| Compound | Symmetry | Case | Functional | Remark | Result |
|---|---|---|---|---|---|
| GeSi$_4$C$_2$ | Cm | neutral Si vacancy (site 4 of 8), vs. pure elements, 42 atoms/cell | OFR2 | doubtful: it includes the strain energy of another functional's geometry | E$_f$ -0.10 eV |
| ScRuPtSn | I$\bar{4}$m2 | neutral antisite Sc on the Sn sublattice, 32-atom supercell | PBEsol | - | N(E) within ~0.4 eV of E$_F$ 0.325 states/eV per atom |
| Cr$_2$ZnC | R$\bar{3}$m | (11$\bar{2}$0) facet, film thickness 8.4 Å | PBEsol | - | work function φ 4.11 eV |
| Mg$_4$VN$_4$ | P$\bar{4}$3m | C at the N position, dopant: C, 6.25% | PBEsol | - | N(E) within ~0.4 eV of E$_F$ 0.301 states/eV per atom; spin polarisation in the vicinity of the Fermi level 72.70 %; total spin magnetic moment of the cell 3 μ_B; maximum spin magnetic moment on a single atom 0.909 μ_B |